First-principles data

Task: estimate the rVV10 result for the (001) facet of rocksalt cesium chloride in Fm-3m (14.2 Å thin film).
Answer: calculated band-gap energy 4.31 eV
In the lab, bulk CsCl (Pm-3m) shows a band gap of 8.3 eV.

Q: What does r2SCAN+D3(BJ) give for a two-dimensional structure of MgSn5O6 in Pmm2 (2L) (remark: doubtful)?
A: The E_vac − E_CBM is 3.64 eV.

Q: What does PBE+D3(BJ) give for a two-dimensional structure of ScSb3Se2Te4 in Pm (1L nanosheet) (remark: doubtful)?
A: The E_vac − E_CBM is 4.41 eV.

Task: estimate the DFT (PBE) result for antimony on the silicon site (site 1 of 3) in TiSi3C4 in P3m1 (1 out of 12).
Answer: lattice parameter along the a axis 3.165 angstrom, length of lattice vector c 10.58 angstrom, mean distance between the dopant and its 4 nearest neighbours 2.092 angstrom and change in cell volume per atom 2.901 %

Task: estimate the SCAN result for lead on the lithium site in lithium hydroxide in P4/nmm (biaxial ε∥ = -1% on (001), doping level 1/8).
Answer: calculated widest gap in the density of states around EF 1.113 eV and calculated highest occupied to lowest unoccupied eigenvalue gap 0.222 eV

Task: estimate the DFT (PBEsol) result for the (100) surface of PrCoMnSi2 in I-4m2 (4.0 Å film).
Answer: near-Fermi-level density of states (DOS, window half-width ≈ 0.2 eV) 2.202 states/eV per atom, spin polarisation in the vicinity of the Fermi level 45.88 % and highest spin moment of any atom 3.186 μB

Q: What does rSCAN give for the (010) facet of α-bismuth(III) oxide (12.1 Å thin film)?
A: The valence band maximum below the vacuum level is 5.28 eV.

Q: What does DFT (PBE) give for the (11-20) facet of TaNbCN in R3m (6.3 Å thin film)?
A: The near-Fermi-level density of states (DOS, window half-width ≈ 0.2 eV) is 0.565 states/eV per atom.